Simulation summary

We ran rev-vdW-DF2//r2SCAN+rVV10 on the reaction O-H* + Ru(dmbd)(CO)3 → O-Ru(CO)3(dmbd·H)* (Ru(dmbd)(CO)3 = tricarbonyl(2,3-dimethylbutadiene)ruthenium) on amorphous MoO3 surface bearing 4.1 OH groups per square nanometer, a model of the native oxide on Mo metal (surface cell area 1.46 nm²) (remark: r2SCAN+rVV10 missed its lab check on barriers; a lower path may exist; a structure isn't fully relaxed; one patch of a glass that a learned potential made; the path was followed in a higher electronic state) and found that its TS energy relative to separated reactants is -0.04 eV.

When a C atom (bonded to H, 2 C and Ru; C-C 1.42 to 1.47 Å, C-Ru 2.17 Å) of intact adsorbed Ru(EtCp)2 on adsorbate-free W(110) (coverage 0.88 × 10¹⁴ cm⁻²) is calculated with r2SCAN on r2SCAN+rVV10 geometries (remark: partly dissociated, with a bond stretched by over 18%), the Q_Bader of C (ground state) is -0.11 e, the Bader charge of C with the core hole (hole charge included) is -1.19 e and the core-hole-induced increase in the adsorbate's Bader electron count (overestimates CT) is 0.83.

We ran DFT (PBEsol) on cubic Laves phase Al2La (Fd-3m) (remark: not checked against measurements) and found that its total EPC strength λ is 0.644, its transport lambda from the Eliashberg transport spectral function, 2∫α²_trF(ω)/ω dω is 0.623 and its logarithmic mean phonon energy, ω_log is 14.4 meV.

When Cl substituting for Al at the Σ3 (111)[1-10] symmetric tilt grain boundary in IrAl with the CsCl structure (1 solute atom per 0.62 nm²) is calculated with r2SCAN meta-GGA (remark: not checked against measurements; the fracture surfaces are metastable), the Δ(2γ_int) per solute atom in the Rice-Wang model, solute in the as-cleaved position (negative = embrittling) is -3.07 eV, the W_sep(segregated) − W_sep(clean), as-cleaved solute position is -0.79 J/m^2 and the solute segregation energy to the free surface of IrAl, substitutional bulk reference, no migration to another surface site after cleavage (negative favours segregation) is -5.20 eV.

When the reaction Ru(EtCp)(dmpd) → Ru(EtCp)* + dmpd* (Ru(EtCp)(dmpd) = (2,4-dimethylpentadienyl)(ethylcyclopentadienyl)ruthenium) at a full inhibitor layer of butanethiol (bound by BuSH → C4H9S* + ½ H2; 5.6 per nm²), less one molecule per cell, on clean TiN (100) facet (surface cell area 1.78 nm²) is calculated with r2SCAN+rVV10 (remark: not checked against measurements; from a constrained structure, not a true saddle; the inhibitors move aside, over an unknown barrier; the reference layer relaxed to a lower form), the TS energy relative to separated reactants is 7.97 eV and the ΔETS, inhibited minus uninhibited surface, each at its best site is 7.89 eV.

When the gas-phase dissociative ionization e⁻ + SiH2Br → SiHBr⁺ + H + 2 e⁻ is calculated with B2GP-PLYP-D3(BJ)//ωB97X-D3(BJ) (remark: not checked against measurements), the 0 K thermochemical limit for the reaction is 11.38 eV.

We ran HSE06 ΔSCF on r2SCAN+rVV10 geometries on a B atom (in BF2; bonded to 2 F, and to O of the surface) of reacted BF3 (split into BF2 (on O) and F (on Si)) on a-SiO2 with OH coverage of 4.1 nm⁻² (coverage 0.69 × 10¹⁴ cm⁻²) (remark: not checked against measurements; one small patch, and a learned potential made the glass; the surface is metastable, as it has a lower form; other products may be lower) and found that its XPS chemical shift of B 1s vs. B bonded to 3 F in BF3(g) is -2.22 eV.

We ran r2SCAN meta-GGA on a Zn atom (bonded to 4 O; 2.76 Å from the defect) (the lower in shift of 2 such) at an O vacancy holding two H (charge +2; as one H on metal and a hydroxyl; the missing O was bonded to 2 In and 2 Zn; nearest metals In at 2.0 Å, Zn at 2.1 Å, In at 2.7 Å, Zn at 3.3 Å and Zn at 3.4 Å) in a-InZnO (In:Zn = 2:1) (remark: not checked against measurements; a learned potential made the glass; without the cell's charged background, about 0.2 eV higher per unit of positive charge; with the core hole its sign may differ) and found that its Zn 1s binding energy shift in the initial-state approximation, relative to the Zn mean in the pristine film is 0.31 eV and its defect-induced initial-state shift in the Zn 1s binding energy of the same atom is 0.40 eV.

We ran ωB97X-D3(BJ) on gaseous InH(NEtMe)⁻ (singlet, anion of: (ethylmethylamido)hydridoindium) and found that its Hirshfeld charge of the indium atom is -0.19 e, its Hirshfeld partial charge on the terminal hydrogen bound to the central indium is -0.28 e and its net Hirshfeld charge on the ethylmethylamide ligand is -0.53 e.

When the aqueous cleavage of the Ge-Si bond of GeH(SiH3)2-SiH3 (a cluster model of SiGe) by HF (3 further explicit waters, etchant at 1 mol/L, direct path with no adduct) is calculated with ωB97M-V/SMD//B3LYP-D4 (remark: this method missed its lab check), the ΔE_elec of the reactant complex vs. separated reactants is -18.8 kJ mol⁻¹, the electronic energy of the transition state relative to the separated reactants (Ge-F forms, Ge-Si breaks and 4 H transfers) is 143.0 kJ/mol and the electronic energy of the product complex relative to the isolated reactants is -17.4 kJ mol⁻¹.

When pyridine adsorbed on fluorinated β-Ga2O3(010), with 2.9 terminal F and 8.7 bridging F per nm² (coverage 0.73 per nm², intact) is calculated with r2SCAN+rVV10 (remark: the surface is metastable, as it has a lower form), the shortest N(adsorbate)-Ga(surface) bond length is 2.00 Å and the largest Δr(C–N) upon adsorption is 0.011 Å.

When AlCl3(ads) on Al3Ti(110) with Al termination is calculated with optB88-vdW//rev-vdW-DF2 (remark: the same calculation in rev-vdW-DF2 missed its lab check), the surface binding energy of the adsorbate, Eb (negative if bound) is -2.05 eV and the E_form (ref. Al(s), HCl(g), H2(g)) is -5.33 eV.

We ran rev-vdW-DF2 on substitutional W at a site 4.1 Å below the Cu(111) surface (remark: this method missed its lab check on pure metals) and found that its formation energy of substitutional W on the Cu site (referenced to the elemental solids) is 2.16 eV.

We ran HSE06 + Boltzmann transport with a constant mean free path on NaTl-type LiCd (r2SCAN lattice parameters and atomic positions) (remark: the same calculation in r2SCAN missed its lab check) and found that its 295 K Hall concentration (unsigned, from the mean Hall coefficient) is 9.39 ×10²² cm⁻³ and its ratio of Hall mobility to mean free path (in nm) at 295 K is 0.660 cm2/V·s.

We ran ωB97M-V/C-PCM//B3LYP-D4 on the aqueous oxidation of the Ge-H bond of GeH(GeH3)2-H (a cluster model of germanium) by H2O2 with NH3 (+3 explicit H2O, [preassociated etchant] = 1 M, one-step oxidation) (remark: this method missed its lab check) and found that its Gibbs free energy of the reactant complex relative to the separated reactants at 25 °C is 41.4 kJ mol⁻¹ and its relative Gibbs energy of the post-reaction complex (25 °C, separated reactants as zero) is -316.4 kJ mol⁻¹.

When P21/m AuAl(010) with 8.1 O atoms per nm², deposited at random and annealed (mean of 2 samples, 160 Å² surface cell, cell with β = 92°) is calculated with LAK + Boltzmann transport (remark: the same calculation in r2SCAN missed its lab check on pure metals; a wider cell would probably scatter more), the drift-momentum loss fraction 1 − p on electron scattering (specular = 0) is 0.707, the dρ/d(1/t) per surface in the thick-film limit, averaged over transport directions is 14.41 μΩ cm nm, the dρ/d(1/t) per surface in the thick-film limit, J ∥ [100] is 19.07 μΩ cm nm and the added resistivity times thickness per surface of a thick film (current perpendicular to [100]) is 9.76 μΩ cm nm.